{"compound": "WMo₃Se₂Te₆", "space_group": "P3m1, No. 156", "system": "(0001)-plane biaxial strain: +3%", "method": "rev-vdW-DF2", "a [angstrom]": 3.581, "c [angstrom]": 27.19, "calculated density [g/cm³]": 7.673, "mean NN distance [angstrom]": 2.695, "shortest Mo–X distance (X in the first shell) [angstrom]": 2.596, "maximum distance from Mo to its first-shell neighbors [angstrom]": 2.750}
{"compound": "Pt₃Zn₃AlSn", "space_group": "Amm2, No. 38", "method": "PET-OMAD-S (machine-learned potential)", "isotropic shear modulus μ (Hill approximation) [GPa]": 24.16, "VRH Young's modulus [GPa]": 68.60}